Computed values

Q: What does DFT-LDA give for Pb2Ge2TeSe3 (Cm) (remark: doubtful)?
A: The mixing enthalpy with respect to R3m Ge4TeSe3 and R3m Pb4TeSe3 is 21.81 meV/atom.